Calculated properties

When gaseous MgMe(OH) (name: hydroxo(methyl)magnesium) is calculated with G0W0@ωB97X-D3(BJ)//ωB97X-D3(BJ) (remark: not checked against measurements), the BE of occupied level 2 (levels counted from the highest, degeneracies grouped) is 10.8 eV, the BE of occupied level 3 (levels counted from the highest, degeneracies grouped) is 13.4 eV, the BE of occupied level 4 (levels counted from the highest, degeneracies grouped) is 16.0 eV, the BE of occupied level 5 (levels counted from the highest, degeneracies grouped) is 21.3 eV and the BE of occupied level 6 (levels counted from the highest, degeneracies grouped) is 29.2 eV. We ran G0W0@ωB97X-D3(BJ)//ωB97X-D3(BJ) on gaseous SbMe2(NEt2) (name: (diethylamido)dimethylantimony) (remark: not checked against measurements) and found that its BE of occupied level 2 (levels counted from the highest, degeneracies grouped) is 8.7 eV, its BE of occupied level 3 (levels counted from the highest, degeneracies grouped) is 10.7 eV, its BE of occupied level 4 (levels counted from the highest, degeneracies grouped) is 11.0 eV, its BE of occupied level 5 (levels counted from the highest, degeneracies grouped) is 12.1 eV, its BE of occupied level 6 (levels counted from the highest, degeneracies grouped) is 12.7 eV and its BE of occupied level 7 (levels counted from the highest, degeneracies grouped) is 13.0 eV.